DFT results

The (110) surface of InGaSe2 (P4/mmm) (8.5 Å film) was studied in DFT-PBE, where its DOS within ~0.2 eV of EF equals 0.419 states/eV per atom.